First-principles data

Compound & Symmetry & System & Theory & Remark & Highest phonon wavenumber at q = 0 (without LO–TO splitting) [cm^-1] \\
\hline
C$_{11}$H$_{15}$CuCl$_{2}$N$_{2}$O$_{2}$ & P1 & - & r²SCAN+D3(BJ) & without LO-TO splitting & 3567 \\
C4H6O2Se2 & P-1 & on the lattice of C4H6O2S2 & rVV10 & without LO-TO splitting & 3091 \\
C$_{14}$H$_{10}$N$_{2}$ & P2$_{1}$/c & pressurized to 1 GPa & r²SCAN+D3(BJ) & without LO-TO splitting & 3570 \\
SbAs$_{3}$Se$_{6}$ & P2$_{1}$/m & - & PET-OMAD-S+D3(BJ) (machine-learned potential) & without LO-TO splitting & 238 \\